Calculated properties

α-alumina (No. 167), nitrogen–silicon defect pair (NO–SiAl), charge -2, C1 symmetry, local vibrational mode: the only one, shared by the defect's N and Si | r²SCAN (remark: its lab check passed, but had no case like this) | harmonic frequency 997 cm⁻¹ | harmonic vibrational frequency with silicon-30 substituted for the defect's silicon-28 atom 990 cm⁻¹ | harmonic frequency ω with nitrogen-15 substituted for the defect's nitrogen-14 atom 975 cm⁻¹
α-cristobalite SiO2(101) with 4.9 single silanols per nm², reaction O-H* + GeCl4 + MeNH2 → O-GeCl3* + MeNH2·HCl (first ligand exchange), 1.63 nm² cell | HSE06-D3(BJ)//r²SCAN+rVV10 with a CCSD(T) cluster correction (remark: r2SCAN+rVV10 missed its lab check on barriers) | ΔE‡ relative to the adsorbed reactants 0.49 eV | transition-state energy relative to the separated reactants -0.92 eV | reverse activation energy relative to the adsorbed products 0.99 eV | overall barrier E_b (biggest climb from any state to a downstream state, up to and including desorption) 1.44 eV
Ni3Si (Pm-3m), Ta on Si's site, rich limits set by the pure elements or spontaneous vacancies, ignoring other compounds | PBEsol on r²SCAN geometries (remark: not checked against measurements) | dissolution energy of Ta from bulk Ta (Ni-rich) -1.26 eV | dissolution energy of Ta from bulk Ta (Si-rich) 0.85 eV
model of the nitrided SiO2–4H-SiC(11-20) interface, O atom (bonded to 1 H at 0.97 Å and 2 Si at 1.74 to 1.75 Å; bonded to the added H; 3.3 Å into the amorphous SiO2 from the interface) at interstitial H (charge +1; 3.1 Å into the amorphous SiO2 from the interface) in a stack | HSE (remark: one small model of the interface) | IAO partial charge on O in the ground state -0.75 e
tantalum nitride (TaN) (No. 187), iodine interstitial migration, resting configuration: I substituting for N, displaced N atom pushed off its site, minimum-diffusivity direction [001] | r²SCAN+rVV10 + harmonic transition-state theory on rescaled r²SCAN geometries and vibrations (remark: not checked against measurements; the small cell strains the interstitial, raising its energy; the small cell strains the saddle, raising its energy; one saddle of the network is mostly a move of host atoms, with an assumed prefactor; a lower path may have been missed; most of the impurity would be trapped at vacancies, so a measured diffusivity would be lower) | log10 of the diffusion coefficient in m²/s at 100 °C -104.9 | log10 of the diffusion coefficient in m²/s at 400 °C -61.3 | log10 of the diffusion coefficient in m²/s at 800 °C -41.1 | effective activation energy of diffusivity, −k_B d(ln D)/d(1/T), at 400 °C 7.25 eV | log10 D_0 (D_0 in m²/s, T = 400 °C) -7.1
amorphous-phase Hf2Si2O5N2, reaction Si-N + HCl → Si-Cl + H-N of one molecule with one Si-N bond, one representative bond, length 1.7 Å, reacting Si center with 2 O and 2 N neighbors, departing N with 3 Si at 122° and 123° relative to the bond | PBE0-D3(BJ) on r²SCAN+rVV10 geometries (remark: a learned potential made the glass) | computed E_g (Γ point, unreacted cell without the molecule) 4.85 eV
gaseous Ga(O)H, name: hydridooxogallium | binary-encounter-Bethe (BEB) theory on G0W0 levels//ωB97X-D3(BJ) (remark: not checked against measurements) | total ionisation cross section σ_ion for 12 eV electrons 0.339 Å² | total ionisation cross section σ_ion for 15 eV electrons 1.05 Å² | total ionisation cross section σ_ion for 20 eV electrons 2.22 Å² | total ionisation cross section σ_ion for 30 eV electrons 3.74 Å² | total ionisation cross section σ_ion for 50 eV electrons 5.12 Å² | total ionisation cross section σ_ion for 70 eV electrons 5.51 Å²
WSi2 (I4/mmm), Ir migration by the vacancy mechanism, on W's site, paired with a vacancy of W | r²SCAN | Bader atomic charge of iridium in the transition-state configuration -1.56 e | local magnetic moment on Ir in the transition state 0 μB | relaxation volume ΔV_rel at the transition state 9.4 Å³ | shortest Ir–Si separation in the transition-state geometry 2.46 angstrom | shortest Ir–W separation in the transition-state geometry 2.98 angstrom
amorphous In-Zn-O with In:Zn = 1:5, Zn atom (bonded to 4 O at 1.91 to 2.03 Å) (the highest in coupling of 3 such), quenched, defect-free, sample ID 4 | r²SCAN with semicore states (remark: such values missed their lab check; a learned potential made the glass) | ⁶⁷Zn quadrupolar coupling constant C_Q 25.9 MHz
oxygen vacancy (V_O) close to the interface between amorphous La2O3 and amorphous HfO2, 3-coordinated site (all Hf) in amorphous HfO2, 2.3 Å away from interface 1 | r²SCAN (remark: one site in one model; shallow levels aren't counted; a lower structure may be missing) | stable defect charge at E_F − E_V = 0, with E_V that of a-La2O3 2 e | thermodynamically stable charge state for E_F at the a-La2O3 CBM 0.00 e
otherwise H-covered Si(001)-2×1, band of the antisymmetric Ge-H stretch of GeH2 bonded to two Ge (one mode per cell) at the reacting site after the step Ge2H6(g) → Ge2H5* + H* (at the two atoms of one dimer (bare Ge and bare Ge)), 2.4 nm² cell | r²SCAN+rVV10 (remark: the product may have lower forms) | harmonic vibrational frequency 2121 cm⁻¹ | anharmonic wavenumber ν̃_anh (Morse approximation) 2041 cm⁻¹ | harmonic frequency of the deuterated isotopologue (D replacing H) 1512 cm⁻¹
a 6-atom In cluster on hydroxylated monoclinic HfO2(-111), with 2.3 terminal OH and 2.3 bridging OH per nm², lowest flat-lying form | r²SCAN+rVV10 (remark: the flat form isn't level) | shortest In-In internuclear distance in the cluster 2.88 angstrom | nearest-neighbour distance to surface O 2.35 angstrom | net Bader charge of the cluster 0.69 e | μ_spin(cluster), Hirshfeld 0.0 μB | adhesion energy relative to the free cluster frozen in its supported geometry (positive = bound) 3.30 eV